Computed values

Formula; System; Theory; Remark; X-ray absorption cross-section σ at O K-edge peak 1 of 2 [Mb]; O K-edge absorption cross section at the 2nd of 2 peaks [Mb]
a-InGaZnO₄ (cooling rate 270 K/ps); "O atom (of a hydroxyl; neighbours Ga at 2.00 Å (which has 4 O), Zn at 2.04 Å (4 O), Zn at 2.10 Å (4 O); H at 0.983 Å; 0.98 Å from the defect) at interstitial H (charge +1; as a hydroxyl; nearest metals Ga at 2.4 Å, Zn at 2.4 Å, Zn at 2.6 Å, Zn at 2.9 Å and Zn at 3.2 Å), 1 eV smearing, energy calibration from the experimental ZnO peak position"; r2SCAN with half a core hole; "not checked against measurements; a learned potential made the glass"; 1.50; 1.46